Simulation summary

[r2SCAN0] thiourea phase I (CH4N2S), at 2 GPa: theoretical E_gap = 5.3 eV
[optB86b-vdW] trigonal Ir7RhNi2 (P3m1): theoretical E_gap = 0.0 eV
[DFT-HSE06] FePd5Sb (P4/mmm), -1.5% uniaxial strain along [110]: theoretical E_gap = 0.0 eV
[GAM] rhombohedral LaOH (R-3m): theoretical E_gap = 2.8 eV